DFT results

When Cd1 Hg3 Mg1 Te6 Zn1 (P1) (+3.6% [010] uniaxial strain) is calculated with HSE06@PBE, the calculated band-gap energy is 0.77 eV.

We ran PBE+D3(BJ) on a 2D slab of Cl2 Mg1 and found that its ionization energy is 8.23 eV.